BeTe in F-43m, Sb substituting for Te, 1 in 16 | MACE-MPA-0 (machine-learned potential) | substitutional energy 1.6 eV